Computed values

1. SnSi2Ge3 [P3m1], sulfur on the germanium site (next to 1 Ge and 3 Sn), 1 out of 12: PET-MAD-S 1.6 (machine-learned potential) substitutional energy 0.39 eV
2. indium aluminum phosphide In3Al2P5 [Cm], antimony on the phosphorus site (site 4 of 5), 1 out of 15: PET-MAD-S 1.6 (machine-learned potential) substitutional energy 1.12 eV
3. zinc-blende boron antimonide, gallium on the boron site, 1 out of 27: LDA substitutional energy 0.27 eV
4. gallium aluminum nitride GaAl3N4 [P3m1], silicon on the gallium site, 1 out of 4: LDA (remark: doubtful: it includes the strain energy of another functional's geometry) substitutional energy 0.81 eV
5. Ti2BaAs2O [P4/mmm], phosphorus on the oxygen site, 1 out of 4: GGA-PBE substitutional energy 4.93 eV
6. Hf2SSe3 [P3m1], Bi substituting for S, 1 in 4: r2SCAN+D3(BJ) substitutional energy 3.74 eV
7. InGa3SeS3 [P3m1], I substituting for Se, 1 in 4: SevenNet-l3i5+D3(BJ) (machine-learned potential) substitutional energy 0.29 eV
8. calcium zinc antimonide CaZn2Sb2 [P-3m1], indium on the zinc site, 1 out of 12: r²SCAN substitutional energy 0.76 eV
9. C15 Co2Ti, palladium on the cobalt site, 1 out of 16: SevenNet-l3i5 (machine-learned potential) substitutional energy 0.35 eV
10. NaCl-type hafnium carbide, silicon on the carbon site, 1 out of 27: GGA-PBE substitutional energy 3.06 eV
11. lithium fluoride, oxygen on the fluorine site, 1 out of 27: GGA-PBEsol (remark: doubtful: it includes the strain energy of another functional's geometry) substitutional energy 4.62 eV
12. manganese selenide [C2/m], iodine on the selenium site, biaxial ε_∥ = +2% on (11-20), doping level 1/18: GGA-PBEsol substitutional energy 0.81 eV
13. WSiC2 [P3m1], indium on the tungsten site (site 1 of 2), 1 out of 8: vdW-DF-cx (remark: doubtful: it includes the strain energy of another functional's geometry) substitutional energy 1.75 eV
14. SnGe2SeTe2 [P3m1], phosphorus on the selenium site, 1 out of 4: MACE-MPA-0 (machine-learned potential) (remark: doubtful: it includes the strain energy of another functional's geometry) substitutional energy 0.92 eV
15. hafnium titanium oxide HfTi3O8 [P2], niobium on the titanium site (site 2 of 3), 1 out of 6: SevenNet-0+D3(BJ) (machine-learned potential) substitutional energy 1.74 eV
16. AlBSb2 [R3m], silicon on the boron site, 1 out of 7: SevenNet-0 (machine-learned potential) substitutional energy -0.69 eV
17. CdSbS2Br [C2/m], bismuth on the cadmium site (next to 4 Br and 2 S), 1 out of 6: r2SCAN+D3(BJ) substitutional energy 1.81 eV
18. rubidium lanthanum sulfide RbLaS2 [R-3m], lutetium on the lanthanum site, 1 out of 7: GGA-PBEsol substitutional energy 0.39 eV
19. wurtzite AlN [P63mc], As substituting for N, 1 in 18: TPSS (remark: doubtful: it includes the strain energy of another functional's geometry) substitutional energy 5.27 eV
20. ZrGeTe [P4/nmm], selenium on the tellurium site, 1 out of 8: LDA substitutional energy -0.66 eV
21. titanium tin selenide TiSnSe4 [P2/m], bismuth on the selenium site (next to 1 Sn and 2 Ti), 1 out of 16: PET-OMat-S (machine-learned potential) (remark: doubtful: it includes the strain energy of another functional's geometry) substitutional energy -0.10 eV
22. ZrTi3Si4 [Pm], Na substituting for Zr, under -2.4% of biaxial strain in the (100) plane (on the ordered crystal's own axes), 1 in 4: SevenNet-0 (machine-learned potential) substitutional energy 3.10 eV
23. Ag2GaAlSe4 [I-4], Ge substituting for Ga, 1 in 4: LDA (remark: doubtful: it includes the strain energy of another functional's geometry) substitutional energy 1.58 eV
24. 2H-AlAuO2, zinc on the aluminum site, 1 out of 8: GGA-PBE substitutional energy 4.46 eV